{"compound": "zirconium monogermanide", "space_group": "Cmcm, orthorhombic", "system": "biaxial ε∥ = -3%, (001) plane", "method": "OFR2", "density of states within about 0.2 eV of the Fermi level [states/eV per atom]": 0.342, "mean Fermi velocity [10⁵ m/s]": 4.174, "energy relative to the unstrained cell [meV/atom]": 25.23, "mean in-plane stress, positive in tension [GPa]": -7.451}